Computed values

1. TiSi2 (Cmcm), Au hopping between interstitial positions, axes a < c < b: DFT-r2SCAN Bader charge of Au in the lowest-energy configuration -2.72 e, magnetic moment of Au in the lowest-energy state 0 Bohr magnetons, relaxation volume Ω_rel of the lowest-energy state 30.4 Å3, minimum Au-Si distance in the ground state 2.29 Å, minimum Au-Ti distance in the ground state 2.78 Å
2. H_i near the a-Al2O3/a-Si3N4 interface, 0.5 Å into the amorphous Al2O3 from interface 2, bonded to 1 O at charge +1, bonded to 2 Al at charge -1: HISS (remark: one site in one model; the H stays a proton, with its electrons on the stack's own atoms; its depth differs with its charge; the same calculation in HSE06 missed its lab check) U_eff = E(q+1) + E(q−1) − 2E(q) at q = 0 -1.38 eV
3. clean (111)A surface of GaAs with 2×2 reconstruction, reaction AsH2C(CH3)3(g) → AsHC(CH3)3* + H* (dissociative adsorption; AsHC(CH3)3 goes to the Ga atom and H to the As atom) at two bonded surface atoms (bare Ga and bare As), 1.66 nm² cell: transition-state theory on r2SCAN+rVV10 (remark: this method missed its lab check on barriers) log10 of the surface reaction rate constant in s⁻¹, starting from the adsorbed state, at 400 °C 4.8, log10 of the surface reaction rate constant in s⁻¹, starting from the adsorbed state, at 550 °C 6.3, log10 of the surface reaction rate constant in s⁻¹, starting from the adsorbed state, at 700 °C 7.3
4. amorphous SiO2 with an orthorhombic Hf0.5Zr0.5O2(100) overlayer, O atom (bonded to 2 Hf at 2.14 to 2.30 Å and 2 Zr at 2.21 to 2.33 Å; 4.6 Å from the defect's centre; 2.3 Å into the orthorhombic Hf0.5Zr0.5O2 from the interface) at an O vacancy (charge 0; 1.9 Å into the amorphous SiO2 from the interface) in a stack: PBEsol ΔSCF on HSE06 geometries (remark: atoms' shifts narrowly missed their lab check; one small model of the interface; the alloy is an ordered stand-in) O 1s CLS vs. the same atom with the defect absent 0.00 eV, O 1s core-level shift in the initial-state approximation, with respect to the same atom in the absence of the defect 0.01 eV, final-state term of ΔE_B(O 1s) relative to the same atom in the defect-free model -0.01 eV
5. Ge(110):H (one H per top Ge atom) after 2.2 nm⁻² of the H is displaced by Br, removal of one surface atom as GeBr2(g), 1.36 nm² cell: r2SCAN+rVV10 (remark: not checked against measurements; an upper bound) energy required for removal at the least strongly held site found, any ligands being taken from the surface 4.21 eV
6. reaction Hf(CH3O)(MeCp)2(CH3)* + H* → Hf(CH3O)(MeCp)(CH3)* + MeCpH* on Hf/N-terminated HfN(100), MeCpH: 1-methylcyclopentadiene: optB88-vdW//rev-vdW-DF2 (remark: this method puts whole depositions too far uphill) surface reaction energy ΔE, each adsorbate in its own cell -0.26 eV
7. CoSi2, B step (close-packed, with a triangular microfacet) on the (111) surface, fluorite structure, unreconstructed, one layer high: LDA on rescaled PBEsol geometries (remark: the same calculation in r2SCAN+rVV10 missed its lab check) formation energy per unit step length extrapolated to the non-interacting step limit from terrace widths between 4.3 and 14.1 Å 179.5 meV/Å
8. monoclinic (P21/c) HfO2 with Ga on 9.38% of the cation sites and V on 9.38% of the cation sites, stress-free, one quasi-random Hf26Ga3V3O64 cell: r2SCAN+rVV10 effective coordination number of Ga 4.9, average bond length of Ga 1.950 Å, effective coordination number of Hf 6.4, average bond length of Hf 2.110 Å, effective coordination number of V 4.4, average bond length of V 1.807 Å
9. wurtzite GaN (P6_3mc), Cd–vacancy complex (Cd_Ga–V_Ga), net spin 1 μB at charge +1 and 0 μB at charge 0: DFT-HSE06 (remark: the same atoms are lower as another defect; such barriers missed their lab check, and real ones can be far lower) height of the crossing point above the initial-state minimum in the configuration coordinate diagram, electron capture at q = +1 0.80 eV, Marcus electron-capture barrier, q = +1 0.98 eV, hole capture barrier from Marcus theory (initial charge state 0) 0.08 eV
10. zinc-blende SiC, Li dopant on a Si site, charge -1, 2 unpaired electrons, no free-carrier scattering, 1e20 defects/cm³: HSE06 (partly with r2SCAN force constants) + T-matrix and Boltzmann transport (remark: the same calculation in r2SCAN missed its lab check on dopants that give free carriers; leaves out scattering by the defect's spin or reorientation; may not be converged in the phonon mesh; rough, as its electronic state depends on the k-points) κ_L (300 K, defect mass perturbation only) 433 W m-1 K-1
11. amorphous indium-gallium oxide (1:1 In:Ga), Ga atom (neighbours O at 1.81, 1.84, 1.88 and 1.89 Å; nearest metal Ga at 3.18 Å; 2.4 Å from the defect) at interstitial H (charge +1; as a hydroxyl; nearest metals Ga at 2.4 Å, Ga at 2.7 Å, In at 2.8 Å, In at 2.8 Å and In at 2.8 Å): HSE06 ΔSCF on r2SCAN geometries (remark: not checked against measurements; a learned potential made the glass; without the cell's charged background, about 0.2 eV higher per unit of positive charge) Ga 2p BE shift vs. mean Ga BE of the defect-free film 0.47 eV
12. an O vacancy near the interface of amorphous Al2O3 on bixbyite In2O3(001), 7.2 Å into the bixbyite In2O3 from interface 2, at a site bonded to 4 In: DFT-HSE06 (remark: one site in one model; this method missed its lab check) isotropic HFCC (115In) of the atom with the largest spin population, charge state +1 792.8 MHz
13. Zn at the coincidence interface of Mo(110) with Ru(0001), most stable site, one solute atom per 1.05 nm², matched at 15:16 surface cells, rotated by 24.7°, Ru strained by 3% and 0.9%: DFT-r2SCAN (remark: an idealized interface, with no sites tried inside the Ru) closest Zn-Ru separation at the solute atom 2.51 Å, closest Zn-Mo separation at the solute atom 2.63 Å, Bader charge of solute Zn -0.14 e, Voronoi cell volume of the Zn solute 15.9 Å3
14. monoclinic ZrO2 (P2_1/c), Al–H complex (Al_Zr–H_i), charge +1, spin 1/2, about C1 symmetry, nucleus: O with 1 Al at 1.96 Å and 3 Zr at 2.14 to 2.34 Å, 2.7 Å from the atom with the most spin: DD-PBE0 on HSE06 geometries (remark: a lower, rearranged state exists) isotropic ¹⁷O HFCC -3.49 MHz, ¹⁷O dipolar hyperfine coupling T (A∥ = a_iso + 2T) -4.89 MHz, eQV_zz/h at the ¹⁷O nucleus 1.08 MHz, spin density integrated over the atom's Voronoi cell 0.026 electrons
15. clean copper (111) surface, reaction F* + BF2* → BF3 (ligand's removal by a reducing agent's fragment; following BF3 → BF2* + F*; the grafted B is bonded to two Cu of the surface), 0.88 nm² cell: transition-state theory on r2SCAN+rVV10 (remark: not checked against measurements) base-10 logarithm of the barrier-crossing rate constant in s⁻¹ at 100 °C 8.7, base-10 logarithm of the barrier-crossing rate constant in s⁻¹ at 200 °C 9.5, base-10 logarithm of the barrier-crossing rate constant in s⁻¹ at 300 °C 10.1, base-10 logarithm of the barrier-crossing rate constant in s⁻¹ at 400 °C 10.4
16. Ru (P6_3/mmc), ordered alloy with Hf on 1 of 16 Ru sites, neutral Ru15Hf cell of symmetry P-6m2, in tension along [0001], other stresses relaxed: RPBE true stress at 1% elongation 4.41 GPa, true stress at 2.5% elongation 10.5 GPa, true stress at 5% elongation 19.2 GPa, true stress at 7.5% elongation 26.1 GPa, true stress at 10% elongation 29.9 GPa, true stress at 12.5% elongation 30.5 GPa
17. Si-terminated Mo3Si(110) with H at the transition state for inward diffusion, the most weakly bound atom of an adsorbed layer of 10.3 H atoms/nm² (7 per cell), with the others left on the surface, between its most stable site up to 2.15 Å deep and that 2.15 to 4.3 Å deep: rev-vdW-DF2 height of H relative to the top atomic plane of the clean surface -2.75 Å, H–Si nearest-neighbour distance 1.68 Å, H–Mo nearest-neighbour distance 1.74 Å, d(H–H) to the nearest other atom of the adlayer 4.13 Å, Bader effective charge of H -0.59 e
18. amorphous Ga-Zn oxide (Ga:Zn = 5:1), Zn atom (bonded to 4 O; 3.19 Å from the defect) at an O vacancy (charge +2; the missing O was bonded to 3 Ga; nearest metals Ga at 2.0 Å, Ga at 2.1 Å, Ga at 2.7 Å, Ga at 2.7 Å and Zn at 3.2 Å): HSE06 on r2SCAN geometries (remark: such values missed their lab check; a learned potential made the glass) ⁶⁷Zn quadrupolar coupling constant C_Q -28.1 MHz
19. h-BN (P6_3/mmc), C–Si complex (C_N–Si_B), at the measured lattice, charge +1, spin 1/2, about Cs symmetry, nucleus: N with 2 B at 1.44 to 1.45 Å and 1 Si at 1.67 Å, 2.76 Å from the atom with the most spin, mean of 2 alike: DD-PBE0 on HSE06 geometries a_iso(¹⁴N) 1.94 MHz, dipolar hyperfine coupling T of ¹⁴N (A∥ = A_iso + 2T) 1.08 MHz, ¹⁴N nuclear quadrupole coupling constant -1.33 MHz, spin density integrated over the atom's Voronoi cell 0.016 electrons
20. an As vacancy near the interface of Al2O3 on In0.5Ga0.5As(110), 5.0 Å into the In0.5Ga0.5As from interface 1, the upper (110) face of In0.5Ga0.5As against Al2O3, at a site bonded to 2 Ga + 2 In: DFT-HSE06 (remark: one site in one model; one charge is only metastable; includes a wider rearrangement of the stack; not converged with the cell's size; this method missed its lab check) (-1/-3) charge transition level above the VBM of amorphous Al2O3 5.04 eV, trap level (-1/-3) below E_C of a-Al2O3 0.40 eV, -2/-3 CTL relative to the In0.5Ga0.5As VBM 0.88 eV, E_c − E(-2/-3), In0.5Ga0.5As -0.36 eV, (-2/-3) charge transition level above the VBM of amorphous Al2O3 4.93 eV, trap level (-2/-3) below E_C of a-Al2O3 0.51 eV
21. the aqueous oxidation of the Si-H bond of Si(SiH3)2F-H (a cluster model of silicon) by H2O2 with NH3, 3 further explicit waters, etchant at 1 mol/L, its parts already together, multistep oxidation: PBE0-D3(BJ)/SMD//B3LYP-D4 (remark: this method missed its lab check) ΔG(separated reactants → reactant complex) at 25 °C 26.7 kJ mol⁻¹, Gibbs free energy of the intermediate (adduct) relative to the separated reactants at 25 °C 5.8 kJ mol⁻¹, relative free energy ΔG of transition state 2 (H–O formation with rupture of Si–H and O–O) at 25 °C with the separated reactants taken as zero 51.2 kJ mol⁻¹, Gibbs free energy of the product complex relative to the separated reactants at 25 °C -422.3 kJ mol⁻¹
22. alpha-Al2O3, Pb dopant on an Al site, in its lowest form at each charge: DFT-r2SCAN (remark: the supercell may bias an open shell's anisotropy; not checked against measurements) strain derivative of the formation energy in charge state 0 under tensile biaxial strain in the (001) plane -487 meV/%, strain coefficient of the formation energy for uniaxial stress along [100], tension positive, charge state q = 0 -172 meV/%
23. gas-phase dissociation Si(OMe)3(Me-amd) → Si(OMe)2(Me-amd) + OCH3, Me-amd: N,N'-dimethylacetamidinato: B2GP-PLYP-D3(BJ)//ωB97X-D3(BJ) (remark: not checked against measurements) bond dissociation energy at 0 K 4.75 eV
24. an extra Ag atom in amorphous sp²-bonded BN, Fermi level at mid-gap: HSE06 on r2SCAN geometries (remark: not checked against measurements; the glass is a bond-switching model; the cell was lower at charge 0, which isn't counted) equilibrium charge state 1 e